ZrPtSe₂Te₂, 2D form, biaxially strained in plane by -1.5% / DFT-PBEsol / E_strain: 4.664 meV atom⁻¹ / mean in-plane 2D stress (positive = tensile): -1.229 N/m
Si₂CGe (No. 156), +1.5% biaxial strain parallel to (0001) / DFT-PBE (remark: doubtful) / E_strain: 4.734 meV atom⁻¹
HfTiS4 (P-3m1), -1% biaxial strain in the (0001) plane / optB88-vdW / E_strain: 2.445 meV atom⁻¹ / mean biaxial stress (tension positive): -1.742 GPa
beta-FeB (No. 62), [010] axis strained by +2.25%, remaining dimensions unchanged / DFT-PBE (remark: doubtful) / E_strain: 5.290 meV atom⁻¹
Ge₅Si (No. 44), +1% biaxial strain parallel to (001) / optB88-vdW / E_strain: 1.568 meV atom⁻¹ / mean biaxial stress (tension positive): 1.104 GPa
2H-SnS₂ (No. 164), uniaxial [1-100] strain of +2% / PET-OMAD-S+D3(BJ) (machine-learned potential) / E_strain: 2.945 meV atom⁻¹ / uniaxial tensile stress (negative in compression): 2.173 GPa
ZrO2 (P42/nmc), -3.6% biaxial strain in the (110) plane, other dimensions held / DFT-PBE / E_strain: 43.63 meV atom⁻¹ / mean biaxial stress (tension positive): -18.14 GPa
In₂CS (No. 156), +2% biaxial (0001) strain at constant perpendicular cell length / DFT-PBEsol / E_strain: 9.222 meV atom⁻¹ / mean biaxial stress (tension positive): 3.555 GPa
C, 2D form, uniaxial strain ε_yy = -1%, y in-plane and ⊥ shortest lattice vector / DFT-PBE / E_strain: 2.911 meV atom⁻¹ / uniaxial stress (tension positive): -3.490 N/m
ordered Cd₀.₅Zn₀.₅Se (No. 8), -2.4% biaxial (001) strain at constant perpendicular cell length / DFT-PBEsol (remark: doubtful) / E_strain: 12.88 meV atom⁻¹
ScGa3N4 (Pm-3m), +0.5% biaxial strain in the (110) plane / SevenNet-l3i5 (machine-learned potential) / E_strain: 0.661 meV atom⁻¹ / mean biaxial stress (tension positive): 2.032 GPa
CuGa₅Se₈ (No. 111), uniaxial [110] strain of -3.6% / DFT-PBEsol / E_strain: 8.402 meV atom⁻¹ / uniaxial tensile stress (negative in compression): -3.267 GPa
CdZn₅S₆ (No. 160), uniaxial [0001] strain of -1% / MACE-MPA-0 (machine-learned potential) / E_strain: 0.716 meV atom⁻¹ / uniaxial tensile stress (negative in compression): -1.083 GPa
NbW₃S₈ (No. 25), +1% biaxial strain parallel to (010) / PBE+D3(BJ) / E_strain: 2.925 meV atom⁻¹ / mean biaxial stress (tension positive): 2.727 GPa
GeSi₂N₄ (No. 11), [010] axis strained by +1.6%, remaining dimensions unchanged / DFT-PBEsol (remark: doubtful) / E_strain: 4.079 meV atom⁻¹
ordered InP₀.₆₂₅As₀.₃₇₅ (No. 6), uniaxial [100] strain of +0.8% / DFT-PBE / E_strain: 0.483 meV atom⁻¹ / uniaxial tensile stress (negative in compression): 0.754 GPa
2H-ZnS, uniaxial [1-100] strain of -1.5% / Stillinger-Weber (force field) / E_strain: 0.949 meV atom⁻¹ / uniaxial tensile stress (negative in compression): -1.051 GPa
tetragonal BiOCl (P4/nmm), +3% uniaxial strain along [110] / PBE+D3(BJ) / E_strain: 6.390 meV atom⁻¹ / uniaxial tensile stress (negative in compression): 3.681 GPa
zinc-blende CdSe (No. 216), +1.5% [001]/[110] shear strain / DFT-r2SCAN / E_strain: 0.458 meV atom⁻¹ / shear stress σ_s: 0.341 GPa
CdCl₂ (No. 166), +1.5% biaxial strain parallel to (0001) / r2SCAN+D3(BJ) / E_strain: 1.927 meV atom⁻¹ / mean biaxial stress (tension positive): 1.010 GPa
rutile TiO₂, +1% biaxial (001) strain at constant perpendicular cell length / PET-MAD-S 1.6 (machine-learned potential) / E_strain: 2.825 meV atom⁻¹ / mean biaxial stress (tension positive): 4.226 GPa
ordered Hf₀.₂₅Ti₀.₇₅O₂ (No. 71), +3.6% biaxial (001) strain at constant perpendicular cell length / DFT-r2SCAN (remark: doubtful) / E_strain: 52.08 meV atom⁻¹
InP₃O₉ (No. 9), -1.5% biaxial (001) strain at constant perpendicular cell length / DFT-r2SCAN / E_strain: 3.553 meV atom⁻¹ / mean biaxial stress (tension positive): -2.345 GPa
In₂Ga₂SbBi₃ (No. 6), -1.2% biaxial strain parallel to (001) / DFT-PBEsol / E_strain: 0.310 meV atom⁻¹ / mean biaxial stress (tension positive): -0.191 GPa